Simulation summary

Ba2Ge3O8 (space group #14); r²SCAN0; computed least direct gap: 6.24 eV; density: 4.73 g/cm³; energy above competing phases: 20 meV/atom
PdSeO4 (space group #15); HSE06 hybrid DFT; computed least direct gap: 3.46 eV
BaHgO2 (space group #166); HSE06 hybrid DFT; computed least direct gap: 3.99 eV; computed band gap with spin-orbit coupling: 3.91 eV
SrV2O5 (space group Pmmn); HSE06 hybrid DFT; computed least direct gap: 3.33 eV; computed band gap with spin-orbit coupling: 3.27 eV